Computed values

tetragonal ordered NaIn0.5Al0.5Te2 in I-4, tetragonal by r2SCAN+rVV10 -> ΔE_hull 14 meV/atom, cohesive energy (E_coh) 3.09 eV/atom, mass density 4.14 g cm⁻³, formation energy with SOC -0.749 eV/atom
C36H36Fe2O2S2Sn in P1 by r2SCAN+rVV10 -> heat of formation 0.0 eV/atom
rhombohedral ordered AgIn0.5Ga1.5 in R-3m, rhombohedral by r²SCAN -> volume-specific absorption cross-section σ_abs/V of a small sphere in H₂O (400–700 nm) 5.2 μm²/μm³, volume-specific absorption cross-section σ_abs/V of a small sphere in H₂O (700–1350 nm) 1.6 μm²/μm³
SrSb2S4 in Cmcm by r2SCAN+rVV10 -> ΔE_hull 74 meV/atom, cohesive energy (E_coh) 3.73 eV/atom, mass density 4.44 g cm⁻³, formation energy with SOC -0.883 eV/atom
monoclinic NiZr2Se4 in C2/m, monoclinic by r²SCAN -> Fermi-level DOS projected onto Ni 3d orbitals (per eV per Ni atom) 0.73, Fermi-level DOS projected onto Zr 4d orbitals (per eV per Zr atom) 0.38, Fermi-level DOS projected onto Se 4p orbitals (per eV per Se atom) 0.081
tetragonal LaBiSb2 in P4/mmm, tetragonal by r2SCAN+rVV10 -> Fermi-level DOS projected onto La 5d orbitals (per eV per La atom) 0.42, Fermi-level DOS projected onto La 4f orbitals (per eV per La atom) 0.15, Fermi-level DOS projected onto Bi 6s orbitals (per eV per Bi atom) 0.042, Fermi-level DOS projected onto Bi 6p orbitals (per eV per Bi atom) 0.47, Fermi-level DOS projected onto Sb 5s orbitals (per eV per Sb atom) 0.035, Fermi-level DOS projected onto Sb 5p orbitals (per eV per Sb atom) 0.49
monoclinic Na2Cr2HfS6 in C2/m, monoclinic by r²SCAN -> effective mass of electrons 3.10 m_e
C4H7N3O6 in P21/c by r2SCAN+rVV10 -> number of 2p electrons per nitrogen atom in filled states 2.8, normalized first moment of the occupied N 2p projected density of states about the VBM -6.10 eV
hexagonal molybdenum(IV) sulfide (MoS2) in P-6m2, hexagonal by r2SCAN+rVV10 shifted to the HSE06 gap -> theoretical blueshift of the absorption onset from the bandgap 0.38 eV, direct-transition absorption onset at α = 10 × 10⁴ cm⁻¹ 2.19 eV, 589 nm absorption coefficient due to k-conserving transitions 0.00 per μm, ideal solar conversion efficiency of a 0.5 micron thick PV cell without phonon-assisted absorption 15.5 %
SnAt2 in P63mc by r2SCAN+rVV10 -> effective mass of holes in the a–b plane 0.88 m_e, hole effective mass along the c axis 0.32 m_e
tetragonal LaPd6Te2 in I4mm, tetragonal by r²SCAN -> electric field gradient Vzz at La -1.59 ×10²¹ V/m², asymmetry parameter of the electric field gradient at La 0.00, absolute value of eQV_zz/h at the lanthanum nucleus 7.90 MHz, highest nuclear quadrupole resonance frequency of lanthanum 1.69 MHz
triclinic C10H24AlN3 in P-1, triclinic by HSE06 -> theoretical VBM–CBM gap 5.6 eV
tetragonal FrAuSe2 in P4/mbm, tetragonal by r2SCAN+rVV10 -> mean Bader atomic volume of francium 38.7 Å³, mean Bader atomic volume of gold 26.4 Å³, mean Bader atomic volume of selenium 33.2 Å³
tetragonal Ti2PdCu in P4/mmm, tetragonal by r²SCAN -> Re εr at 633 nm wavelength -4.0, ε2 at 633 nm 13
tetragonal MgCrPd6 in P4/mmm, tetragonal by r²SCAN -> elastic stiffness C11 194 GPa, elastic stiffness C12 136 GPa, elastic stiffness C13 134 GPa, elastic stiffness C33 194 GPa, elastic stiffness C44 79.3 GPa, elastic stiffness C66 80.4 GPa
Heusler LiAg2In in Fm-3m by r²SCAN -> number of 4d electrons per silver atom in filled states 9.8, DOS-weighted average of E − EF over occupied Ag 4d states -5.10 eV, number of 5s electrons per indium atom in filled states 1.4, DOS-weighted average of E − EF over occupied In 5s states -5.97 eV, number of 5p electrons per indium atom in filled states 2.8, DOS-weighted average of E − EF over occupied In 5p states -2.64 eV